First-principles data

crystal; case; method; remark; shortest phosphorus-copper distance [Å]; minimum P-P internuclear distance [Å]; QTAIM (Bader) atomic charge of the P solute [e]; grain boundary expansion relative to the clean boundary, measured along the boundary normal [Å]
P at the Σ9 (114)[1-10] symmetric tilt grain boundary in fcc Cu; substitutional (Cu replaced), solute loading 3.69 atoms per nm²; r2SCAN; a lower structure may exist; 2.36; 2.53; -0.43; 0.06